Simulation summary

trigonal AsIn6P5 in P3m1 / PBE (remark: doubtful: the gap is so narrow that the bands may be inverted) / direction-averaged hole mass mh (harmonic mean): 0.083 mₑ
monoclinic MgO3Si in C2/m, +1.5% axial strain in the [010] direction / PBEsol / direction-averaged hole mass mh (harmonic mean): 2.598 mₑ / energy relative to the unstrained structure: 2.082 meV atom⁻¹ / stress along the uniaxial loading direction (positive for tension): 4.355 GPa
Pb2HfTiO6 in R3m / rSCAN / direction-averaged hole mass mh (harmonic mean): 0.616 mₑ
monoclinic ordered SnGe0.5Si1.5N4 in Pm / LDA (remark: doubtful) / direction-averaged hole mass mh (harmonic mean): 2.161 mₑ
Lu2GaAlO6 in Cm / PBE (remark: doubtful) / direction-averaged hole mass mh (harmonic mean): 3.362 mₑ
trigonal BiCaMg2P in P3m1, biaxially strained by +3.6% in the (11-20) plane, cell otherwise fixed / LAK / direction-averaged hole mass mh (harmonic mean): 0.203 mₑ / energy relative to the unstrained structure: 20.99 meV atom⁻¹ / direction-averaged in-plane stress σip (positive for tension): 3.337 GPa
tetragonal barium zirconium tin oxide Ba2ZrSnO6 in P4/mmm / PBE (remark: doubtful) / direction-averaged hole mass mh (harmonic mean): 1.264 mₑ
monoclinic CO4Sn in C2/m / r²SCAN (remark: doubtful) / direction-averaged hole mass mh (harmonic mean): 2.275 mₑ
Ga3Al2P3As2 in R3m / SCAN / direction-averaged hole mass mh (harmonic mean): 0.247 mₑ
tetragonal ordered Hf0.5Zr0.5O2 in P-4m2, pressurized to 3 GPa / PBE (remark: doubtful) / direction-averaged hole mass mh (harmonic mean): 1.612 mₑ
HfSi3C4 in P3m1, at 6 GPa / PBEsol / direction-averaged hole mass mh (harmonic mean): 0.348 mₑ
monoclinic ordered Ge0.5Si0.5SSe in C2 / PBEsol / direction-averaged hole mass mh (harmonic mean): 1.049 mₑ / GH: 15.27 GPa / Young's modulus E in the Hill approximation: 37.40 GPa / ν_VRH: 0.225 / aggregate compressional wave velocity VP: 3.441 km s⁻¹
SnLa2TiO6 in R-3 / r²SCAN (remark: doubtful) / direction-averaged hole mass mh (harmonic mean): 0.672 mₑ
tetragonal ordered CsSn0.5Ge0.5I3 in P4/m / PBE+D3(BJ) (remark: doubtful: the gap is so narrow that the bands may be inverted) / direction-averaged hole mass mh (harmonic mean): 0.044 mₑ
GeSi4C5 in I-4 / PBEsol / direction-averaged hole mass mh (harmonic mean): 0.469 mₑ / GH: 179.4 GPa / Young's modulus E in the Hill approximation: 420.7 GPa / single-crystal elastic constant C11: 416.6 GPa / single-crystal elastic constant C12: 92.81 GPa
TiSnSi2O8 in C2 / PBEsol (remark: doubtful: the cells may differ in a second way, such as a distortion that only some of them made, so their differences needn't come from the stated change) / direction-averaged hole mass mh (harmonic mean): 3.829 mₑ
orthorhombic ordered W0.5Mo0.5Te2 in Pmmn / LDA / direction-averaged hole mass mh (harmonic mean): 1.312 mₑ
monoclinic ordered Cd0.25Zn0.75O in Cm, pressurized to 4 GPa / r²SCAN / direction-averaged hole mass mh (harmonic mean): 0.432 mₑ
monoclinic magnesium zinc oxide MgZn5O6 in Cm, biaxially strained by -3.6% in the (001) plane, cell otherwise fixed / PBE / direction-averaged hole mass mh (harmonic mean): 0.623 mₑ / energy relative to the unstrained structure: 32.25 meV atom⁻¹ / direction-averaged in-plane stress σip (positive for tension): -12.09 GPa
tetragonal BN2Sc in P-4m2 / PBEsol / direction-averaged hole mass mh (harmonic mean): 1.287 mₑ
tetragonal barium tin hafnium oxide BaSnHf2O6 in P4/mmm, pressurized to 10 GPa / PBEsol (remark: doubtful) / direction-averaged hole mass mh (harmonic mean): 0.779 mₑ
rhombohedral ordered In0.4Al0.6As in R3m / LAK / direction-averaged hole mass mh (harmonic mean): 0.240 mₑ
orthorhombic ordered Sn0.25Ge0.5Si0.25O2 in Imm2 / PBE / direction-averaged hole mass mh (harmonic mean): 1.474 mₑ
α-Si3N4 in P31c, +1.6% biaxial strain in the (0001) plane / GFN1-xTB (tight binding) (remark: doubtful) / direction-averaged hole mass mh (harmonic mean): 2.530 mₑ
rhombohedral BaO3Ti in R3m / PBE (remark: doubtful) / direction-averaged hole mass mh (harmonic mean): 1.663 mₑ
cubic KCdF3 in Pm-3m / PBE (remark: doubtful) / direction-averaged hole mass mh (harmonic mean): 1.075 mₑ
cubic lead tin titanium oxide Pb2SnTiO6 in Fm-3m / r²SCAN / direction-averaged hole mass mh (harmonic mean): 0.572 mₑ
rhombohedral ordered In0.5Ga0.5AlO3 in R3 / PBE (remark: doubtful) / direction-averaged hole mass mh (harmonic mean): 2.056 mₑ
rhombohedral NaSeTeY in R3m / PBE / direction-averaged hole mass mh (harmonic mean): 0.389 mₑ
hexagonal gallium tantalum carbide GaTaC2 in P63mc / PBE / direction-averaged hole mass mh (harmonic mean): 0.937 mₑ
24R-CSi / GFN1-xTB (tight binding) / direction-averaged hole mass mh (harmonic mean): 0.881 mₑ [experimental value: CSi (4H, P63mc): hole mass 1 m_e (300 K)]
Cs2YAgF6 in Fm-3m, +3% biaxial strain in the (110) plane / AM05 (remark: doubtful) / direction-averaged hole mass mh (harmonic mean): 2.333 mₑ